According to DFT (r2SCAN), Yb2RhIrO6 (ytterbium rhodium iridium oxide) (space group C2/m) has a worst-axis ρ0λ of 153 ×10⁻¹⁶ Ω m² and a degree of spin polarization of the current of -100 %.
According to DFT (r2SCAN), Ti3Te (titanium telluride) (space group I-4) has a worst-axis ρ0λ of 41.0 ×10⁻¹⁶ Ω m² and a degree of spin polarization of the current of 0.0 %.